DFT results

| Formula | Space group | Case | Theory | Result |
|---|---|---|---|---|
| cubic indium digermanate | - | +1% isotropic strain within the (110) plane | GGA-PBE | energy relative to the unstrained cell 1.978 meV/atom; mean in-plane stress, positive in tension 2.825 GPa |
| TaGeSi | I4mm | +0.75% biaxial strain in the (001) plane | PET-OMAD-S (machine-learned potential) | energy relative to the unstrained cell 1.657 meV/atom; mean in-plane stress, positive in tension 2.273 GPa |
| SnSi2Ge3 | P3m1 | uniaxial strain ∥ [0001]: +0.5% | DFT-LDA | energy relative to the unstrained cell 0.257 meV/atom; uniaxial stress, positive in tension 0.718 GPa |
| Nb4N5 | I4/m | -3% isotropic strain within the (100) plane | PET-MAD-S 1.6 (machine-learned potential) | energy relative to the unstrained cell 37.02 meV/atom; mean in-plane stress, positive in tension -18.38 GPa |
| NbWMoSi6 | Fmm2 | -1.2% biaxial strain in the (001) plane | PET-MAD-S 1.6 (machine-learned potential) | energy relative to the unstrained cell 6.069 meV/atom; mean in-plane stress, positive in tension -6.141 GPa |
| Ti2TaVS8 | Cmm2 | +1.5% biaxial strain in the (100) plane, other dimensions held | MACE-MPA-0 (machine-learned potential) | energy relative to the unstrained cell 4.733 meV/atom; mean in-plane stress, positive in tension 2.500 GPa |
| beta-trisilicon tetranitride | - | +2% isotropic strain within the (0001) plane | CHGNet 0.3.0 (machine-learned potential) | energy relative to the unstrained cell 11.00 meV/atom; mean in-plane stress, positive in tension 7.917 GPa |
| AgBa2Sb | Fm-3m | +1% isotropic strain within the (110) plane | MACE-MPA-0 (machine-learned potential) | energy relative to the unstrained cell 1.171 meV/atom; mean in-plane stress, positive in tension 0.494 GPa |
| AuLiS | Fddd | +3% (100) biaxial strain, out-of-plane dimension fixed | DFT-LDA | energy relative to the unstrained cell 9.956 meV/atom; mean in-plane stress, positive in tension 2.834 GPa |
| InBiBr6 | - | two-dimensional crystal, isotropic in-plane strain of +1.2% | GGA-PBEsol | energy relative to the unstrained cell 0.653 meV/atom; mean in-plane stress, positive in tension 0.220 N/m |
| Al3Ga3N3As2P | P31m | -1.2% isotropic strain within the (0001) plane | PET-OMat-S (machine-learned potential) | energy relative to the unstrained cell 2.508 meV/atom; mean in-plane stress, positive in tension -1.980 GPa |
| Mo2W2Se3STe4 | - | two-dimensional crystal, isotropic in-plane strain of +1.5% | PET-OMat-S (machine-learned potential) | energy relative to the unstrained cell 5.741 meV/atom; mean in-plane stress, positive in tension 1.755 N/m |